Calculated properties

hybrid DFT (HSE06) gives Ag₄Se₃ (I4₁/amd) a calculated band gap of 0.00 eV.
optB88-vdW gives MoNbPdZr (F-43m) a calculated band gap of 0.00 eV.
hybrid DFT (HSE06) predicts that rock-salt PbSe (biaxial ε∥ = +1%, (110) plane) has a calculated band gap of 0.67 eV. When unstrained PbSe (halite, Fm-3m) is measured, the band gap is 0.27 eV.
DFT-LDA predicts that K2PbGeBr6 (R3) (at 1.5 GPa) has a calculated band gap of 1.87 eV.
HSE06+D3(BJ) predicts that HS₂Sb (C2/m) (biaxial ε∥ = +0.8%, (010) plane) has a calculated band gap of 1.90 eV.
PBEsol+D3(BJ) gives wurtzite ZnS (P63mc) (+1% biaxial strain in the (10-10) plane) a calculated band gap of 1.95 eV. In experiments on unstrained ZnS (2H, P63mc), the band gap is 3.91 eV (2 K, gap at Gamma).
DFT-LDA predicts that VRuIrGa (F-43m) has a calculated band gap of 0.00 eV.
LAK predicts that CdSe (R3m) has a calculated band gap of 1.40 eV. When CdSe (phase not stated) is measured, the band gap is 1.74 eV (bulk material).
DFT-LDA predicts that TaTiW₂ (F-43m) has a calculated band gap of 0.00 eV.
hybrid DFT (HSE06) predicts that Cd₃HgS₂Te₂ (P3m1) ([0001] axis strained by +2%, remaining dimensions unchanged) (remark: doubtful: the gap is so narrow that the bands may be crossed or inverted) has a calculated band gap of 0.13 eV.
DFT (PBEsol) predicts that Ir₇Nb (Fm-3m) (using the ZrIr₇ cell parameters) has a calculated band gap of 0.00 eV.
SCAN gives AlIrRuZr (Imm2) a calculated band gap of 0.36 eV.
DFT (r2SCAN) gives wurtzite CdS (P63mc) (-2% uniaxial strain along [0001]) a calculated band gap of 1.66 eV. Measurements on unstrained CdS (P63mc) find a band gap of 2.42 eV (bulk).
rev-vdW-DF2 predicts that Ge₂SiTi₃W₃ (P-62m) has a calculated band gap of 0.00 eV.
rSCAN gives Br₃CsPb (R-3c) (biaxial ε∥ = +1.5%, (0001) plane) a calculated band gap of 2.32 eV.
hybrid DFT (HSE06) gives C₃GePb₃Sn (R3m) a calculated band gap of 0.00 eV.